Computed values

r2SCAN predicts that the NH4BPO4F(210) surface (#198) (terminated by half a layer of F, with HB2O beneath) has a surface energy of 0.46 J/m2.

r2SCAN gives the Y2PdSi3(111) surface (#69) (terminated by 2 Si, with 2 Y beneath) a surface energy of 1.22 J/m2.